Computed values

- orthorhombic ordered Mg0.5Zn0.5O (Pmc2_1, No. 26), H on the O site, ordered alloy, 2a site coordinated by 2 Mg and 2 Zn at an average distance of 1.98 Å: r2SCAN meta-GGA net atomic charge of H from Bader analysis, defect charge state +1 -0.65 e
- cubic ordered AlSb0.75As0.25 (P-43m, No. 215), H on the As site, alloy with ordered site occupancies: r2SCAN+rVV10 net atomic charge of H from Bader analysis, defect charge state +2 -0.75 e, net atomic charge of H from Bader analysis, defect charge state 0 -0.82 e, net atomic charge of H from Bader analysis, defect charge state -1 -0.84 e, net atomic charge of H from Bader analysis, defect charge state -2 -0.84 e